When wurtzite-type Al₀.₆₇Sc₀.₃₃N with boron substituted on 8.33% of the cation sites ((0001) film at +3% biaxial strain, one quasi-random Al28Sc16B4N48 cell) is calculated with LDA (remark: not checked against measurements), the static permittivity perpendicular to c (at fixed strain) is 11.01 and the static permittivity along c (at fixed strain) is 21.84.
We ran LDA on r2SCAN+rVV10 geometries on ferroelectric t-PbTiO₃(001) (P4mm) between (001)-oriented rhodium plates with no voltage across them (17 cation planes thick, ending in PbO, fcc Rh strained to fit the film, abrupt single-domain model) (remark: the same calculation in r2SCAN+rVV10 missed its lab check; includes any change in the interface's bonding) and found that its change in the electron barrier on polarization switching (pointing away from the electrode minus toward it) is 0.23 eV.
When the reaction N-H* + Ru(cymene)(chd) → N-Ru(cymene)(chd·H)* (Ru(cymene)(chd) = (1,3-cyclohexadiene)(p-cymene)ruthenium) at a full inhibitor layer of acetylacetone (enol) (bound by Hacac + NH2* → C5H7O2* + NH3; 3.4 per nm²), less one molecule per cell, on amorphous Si3N4 with 4.3 NH2 and 4.3 NH per nm² (1.16 nm² cell, gas at 10 Pa) is calculated with transition-state theory on HSE06-D3(BJ)//r2SCAN+rVV10 (remark: not checked against measurements; a by-product's leaving isn't counted; a higher saddle may lie on the way; a spectator ligand has slipped on or left its metal; crowded by its periodic images; from a constrained structure, not a true saddle; its edge-sharing tetrahedra may be unusually reactive; one patch of a glass that a learned potential made; other bonds change too; the slab has a lower form; with estimated vibrations), the log10 of the net rate per site in s⁻¹, ignoring competing reactions (150 °C) is -49.5, the log10 of the net rate per site in s⁻¹, ignoring competing reactions (250 °C) is -40.2 and the log10 of the net rate per site in s⁻¹, ignoring competing reactions (350 °C) is -33.8.
When HfCl4 adsorbed on a full inhibitor layer of trimethoxy(propyl)silane (bound by Si(nPr)(OMe)3 → SiC5H13O2* + CH2O* + ½ H2; 2.0 per nm²) on bare (110) face of molybdenum (1.54 nm² cell) is calculated with transition-state theory on rev-vdW-DF2//r2SCAN+rVV10 (remark: not checked against measurements; it binds more strongly between the inhibitors; with estimated vibrations), the log10 of the rate constant of molecular desorption in s⁻¹ (150 °C) is 12.7.
We ran r2SCAN on HSE06 geometries on the aluminum–vacancy complex (AlHf–VO) in HZO (HfZrO₄) (Pc, #7) (polar orthorhombic phase, Hf and Zr in alternate (001) planes, charge 0, spin 1/2, on the O site with 2 Hf and 2 Zr at a mean 2.19 Å, about C1 symmetry, nucleus: Al with 6 O at 1.90 to 2.14 Å, part of the defect, 3.79 Å from the atom with the most spin) (remark: the isotropic part lacks core polarization) and found that its isotropic ²⁷Al hyperfine coupling a is 0.90 MHz and its axial ²⁷Al hyperfine coupling b (A∥ = a + 2b) is 0.35 MHz.
We ran r²SCAN on interstitial molecular O₂ in amorphous InGaZnO₄ quenched at 3 K/ps (charge -2, as a peroxide ion, with O bonded to Zn at 1.95 Å, Zn at 2.25 Å, In at 2.44 Å, and O bonded to In at 2.21 Å, In at 2.34 Å, Zn at 2.38 Å) (remark: a learned potential made the glass) and found that its O-O bond length is 1.504 Å, its highest harmonic wavenumber of the defect's atoms, with the host held is 829 cm-1 and its mean Bader charge of that O is -0.71 e.
When the gas-phase dissociation AlCl3(PMe3) → AlCl3 + PMe3 is calculated with PBE0-D3(BJ)//ωB97X-D3(BJ) (remark: not checked against measurements), the bond dissociation energy at 0 K is 1.71 eV.
When one Ca atom on free-standing monolayer 1H-MoS2 with a vacancy of one Mo and all its six S neighbours (where it lands, in a periodic sheet of 74 atoms) is calculated with HSE06+rVV10 on r2SCAN+rVV10 geometries, the highest filled level relative to the vacuum (on the atom's side) is -5.90 eV and the lowest empty level relative to the vacuum (on the atom's side) is -5.02 eV.